{"formula": "silanol-terminated SiO₂ (α-cristobalite, (101) face) with 4.9 single ≡Si–OH sites per nm²", "case": "C atom (in C5H7NiO2; bonded to 3 H and C; one of 2 alike) of the adsorbed product of the step O-H* + Ni(acac)2 → O-Ni(acac)* + Hacac, coverage 0.61 per nm²", "xc": "r2SCAN+rVV10", "remark": "the product may have lower forms", "bond length C-H [Å]": 1.09, "bond length C-C [Å]": 1.50, "height above the adsorbate-free surface's top heavy atom [Å]": 1.9}